Formula  Symmetry  System  Method  Remark  Result
elementary step CH$_{3}$I* → CH$_{3}$* + I* at the Al/Ir-terminated (110) surface of IrAl  -  -  optB88-vdW//rev-vdW-DF2  the same calculation in rev-vdW-DF2 missed its lab check  barrier height from the adsorbed reactant to the transition state 0.83 eV; transition-state level on the energy profile, with the gas-phase reactant as zero -0.06 eV
the gas-phase dissociative electron attachment e⁻ + GeH2(NMe3) → GeH(NMe3)⁻ (as loosely held pieces) + H  -  -  B2GP-PLYP-D3(BJ)//ωB97X-D3(BJ)  not checked against measurements  thermochemical reaction threshold ΔE(0 K) 2.85 eV
junction of (0001)-oriented hcp ruthenium with (110)-oriented bcc molybdenum  -  most stable of 3 small samples, stacked bottom to top, 15:14 surface unit cells, max. strain 1.4%, 11° twist between close-packed directions, the two interfacial planes randomly intermixed (~50% of atoms exchanged)  PBEsol + Landauer transport  the same calculation in r2SCAN missed its lab check on sharp joins of pure metals; the mixing is imposed, and needn't be stable  resistance–area product (RA) 0.879 fΩ m²; mean electron reflection probability for incidence from the lower Ru 62.0 %; mean reflection coefficient for electrons arriving from the top Mo layer 48.5 %; area-normalized Landauer conductance 0.6286 ×10¹⁵ S/m²
Na in place of Pb at the 180° domain wall on (100) in tetragonal PbTiO3  -  with a and b clamped to SrTiO3, charge -1, defect at (0, 0, 0) of the non-polar parent's cell, one defect per 65 Å² of wall  r2SCAN on r2SCAN+rVV10 geometries  not checked against measurements; uncorrected for its images' field, which can attract the wall  domain-wall binding energy of the defect (positive = bound) 0.108 eV; unsigned energy difference of the defect between the two domains 0.000 eV
otherwise H-covered 4H-SiC(000-1)  -  reaction SiH3* → SiH2* + H* (decomposition of an adsorbed fragment; the group's H moves to a surface C atom that is two bonds from its site) at two neighbouring top atoms (C-SiH3 and bare C), 0.98 nm² cell  r2SCAN+rVV10  -  H-C bond length of the newly formed bond in the product 1.10 angstrom
clean (010) face of orthorhombic NiSi (Pnma, shortest axis b)  -  Cl atom (bonded to Si of the surface) of adsorbed atomic Cl, coverage 0.89 × 10¹⁴ cm⁻²  PBEsol ΔSCF on r2SCAN+rVV10 geometries  its lab check passed, but had no case like this; the thin slab distorts; the surface is metastable, as it has a lower form  BE(Cl 2p3/2) relative to the Fermi edge with single-line experimental calibration 198.68 eV
gas-phase dissociative ionization e⁻ + BMe(NH3) → B(NH3) + CH3⁺ + 2 e⁻  -  -  CCSD(T)//ωB97X-D3(BJ)  not checked against measurements  thermochemical reaction threshold ΔE(0 K) 13.48 eV
Si(100)-2×1 surface saturated with H–Si–Si–OH dimers, all oriented the same way within a row  -  surface Si atom (bonded to H and 2 Si, and to C of the adsorbate; 1.4 Å below the adsorbate-free surface's top heavy atom) beside reacted HCOOH (inserted into a surface Si-Si bond), coverage 0.85 × 10¹⁴ cm⁻²  r2SCAN+rVV10  other products may be lower  Si–H bond length 1.49 angstrom; d$_{min}$(Si–Si) 2.34 angstrom; largest bonded Si–Si distance 2.36 angstrom; Si–C(ads) bond length 1.94 angstrom
gaseous RuS  -  name: ruthenium monosulfide  CCSD(T)//ωB97X-D3(BJ)  not checked against measurements  IE_v 8.31 eV; vertical EA 1.70 eV; adiabatic electron affinity E$_{ea}$ 1.72 eV; vertical detachment energy of the anion 1.71 eV
Al interstitial in a-Al$_{2}$O$_{3}$  -  ε$_{F}$ = E$_{g}$/2, referenced to the VBM  DD-PBE0 on r2SCAN geometries  not checked against measurements; a learned potential made the glass  preferred charge state 3 e
AlEt3 adsorbed on hydroxylated monoclinic HfO2(-111), with 2.3 terminal OH, 2.3 bridging OH and 2.3 H2O per nm²  -  molecular adsorption, coverage 0.76 nm⁻²  r2SCAN+rVV10  not checked against measurements; counts from the monomer, though the vapour can be largely dimers; a bond of the surface opens  adsorption energy (negative if bound) -1.91 eV
ring-opening step cyclo[CCCHCHCH]* → CHCHCHCC* on the Al-terminated RuAl(100) surface  -  -  harmonic transition-state theory on r2SCAN+rVV10//rev-vdW-DF2  the same calculation in rev-vdW-DF2 missed its lab check on barriers  log10 k$_{f}$(200 °C) in s⁻¹ -6.1; log10 k$_{f}$(300 °C) in s⁻¹ -2.6; log10 k$_{f}$(400 °C) in s⁻¹ -0.2; lg(k$_{rev}$/s⁻¹) at 300 °C 10.4
amorphous WO3 with 4.1 OH per nm² (a model of tungsten's native oxide)  -  reaction O-H* + Ru(EtCp)(NC4H4) → O-Ru(NC4H4)* + EtCpH (Ru(EtCp)(NC4H4) = (ethylcyclopentadienyl)(pyrrolyl)ruthenium), 1.46 nm² cell  r2SCAN+rVV10  this method missed its lab check on barriers; a lower path may exist; one patch of a glass that a learned potential made  barrier height measured from the adsorbed state 1.55 eV; transition-state level, with the zero of energy at the separated reactants 0.02 eV
Ta in place of Hf paired with N in place of O at the 180° domain wall on (010) in polar orthorhombic (Pca21) Hf0.5Zr0.5O2  -  with the tetragonal pattern reversed and the polar layers in register, which is locally Pbca, cations ordered in planes that alternate along c, charge 0, defect at (0, 0, 0) and (0.25, -0.25, 0.25) of the non-polar parent's cell, 3-fold O site, one defect per 53 Å² of wall, wall moving with oxygen crossing the cation plane  r2SCAN on r2SCAN+rVV10 geometries  not checked against measurements  E$_{a}$ for the wall step through the defect, easier direction 0.794 eV; domain-wall step barrier through the defect, harder direction 0.904 eV; overall migration barrier of the domain wall past the defect in the easier direction 0.861 eV; largest overall uphill energy for the domain wall to get past the defect, harder of the two directions 0.904 eV; domain-wall motion barrier without the defect, for the same wall area 0.774 eV
otherwise clean Si(001)-(2×1) with one subsurface P atom directly below the reaction site  -  reaction SiH2Cl* → SiH2* + Cl* (decomposition of an adsorbed fragment; the group's Cl moves to a surface Si atom that is three or more bonds from its site, and its Si atom bonds to a surface Si atom that is two bonds from its site) at the two atoms of one dimer (Si-SiH2Cl and Si-Cl), surface cell area 2.36 nm²  r2SCAN+rVV10  this method missed its lab check on barriers; a state with two lone dangling bonds may have a lower, spin-polarized form  activation energy barrier (E$_{a}$) 0.46 eV
InAs:Mg (F-43m, N_Mg = 2.8×10²⁰ cm⁻³, 1.56% of In sites)  -  periodic dopant array, charge state q = 0, cell fixed to the undoped r2SCAN+rVV10 lattice, no SOC  TASK on r2SCAN geometries  not checked against measurements  Fermi level position below the valence band maximum 0.116 eV; Fermi level position below the conduction band minimum 0.810 eV
quartz (O$_{2}$Si)  P3$_{2}$21, no. 154  Ag in an interstitial position ($\mathrm{Ag_{i}}$), charge 0, spin 1/2, about C2 symmetry, nucleus: O with 2 Si at 1.61 to 1.71 Å, 2.58 Å from the atom with the most spin, mean of 2 alike  DD-PBE0 on HSE06 geometries  this charge is never the stable one  a$_{iso}$(¹⁷O) -131 MHz; ¹⁷O anisotropic hfi parameter (A∥ − a)/2 -22.7 MHz; ¹⁷O quadrupole coupling constant -5.08 MHz; Voronoi atomic spin population ρ 0.146 electrons
wurtzite-structure AlN containing 12.5 at.% strontium and 12.5 at.% zirconium relative to total cations  -  fully relaxed, single Al$_{36}$Sr$_{6}$Zr$_{6}$N$_{48}$ SQS  r2SCAN  the same calculation in r2SCAN+rVV10 missed its lab check  electromechanical coupling coefficient k_t² 5.7 %
InP:C (F-43m, N_C = 6.1×10²⁰ cm⁻³, 3.12% of In sites)  -  periodic array of neutral dopants, at the undoped r2SCAN+rVV10 lattice, site symmetry 3m, no spin-orbit coupling  TASK on r2SCAN geometries  not checked against measurements  calculated bandgap of the undoped material 1.835 eV
Hf$_{0.5}$Zr$_{0.5}$O$_{2}$ in the polar orthorhombic Pca2_1 structure with La replacing 6.25% and Y replacing 6.25% of the cations, charge-balanced by vacancies on 3.12% of the O sites  -  zero external stress, single Hf$_{14}$Zr$_{14}$La$_{2}$Y$_{2}$O$_{62}$ SQS cell, concerted ferroelectric switching by O migration across the cation layers via Pbcm  r2SCAN+rVV10  this method missed its lab check; real films switch at far lower fields  intrinsic E$_{c}$ from the steepest slope of the path (forward) 17.3 MV/cm; intrinsic switching field from the maximum slope of the energy path, backward 30.4 MV/cm
an O vacancy near the interface of HfO2/SiO2 on Si(001)  -  0.9 Å into the amorphous SiO2 from interface 4, the lower (001) face of Si against SiO2, at a site bonded to 2 Si  HISS  one site in one model; one charge is only metastable; the same calculation in HSE06 missed its lab check  trap energy E$_{T}$ − E$_{V}$ for the +1/0 transition, referenced to the Si valence band -0.62 eV
electron-impact fragmentation of MnF$_{2}$ gas into the cation MnF⁺ and the atomic anion F⁻  -  -  ωB97M-V//ωB97X-D3(BJ)  not checked against measurements  thermochemical reaction threshold ΔE(0 K) 10.17 eV
NH$_{2}$ on Mo(110) with 7.1 preadsorbed NH per nm²  -  1.12 nm² surface supercell  RPBE//rev-vdW-DF2  the same calculation in rev-vdW-DF2 missed its lab check on clean surfaces; the layer has a lower arrangement that the search missed; the search may have missed a lower arrangement of the layer  E$_{f}$ (vs. NH$_{3}$(g), H$_{2}$(g)) -0.44 eV; ΔE$_{ads}$ relative to the clean surface (positive = weaker adsorption) 0.29 eV
Rh(O$_{2}$CH)⁻ formation through loss of neutral O$_{2}$CH in DEA to gaseous Rh(O$_{2}$CH)$_{2}$  -  -  CCSD(T)//ωB97X-D3(BJ)  not checked against measurements; a ground state's spin is unsure  thermochemical reaction threshold ΔE(0 K) 3.13 eV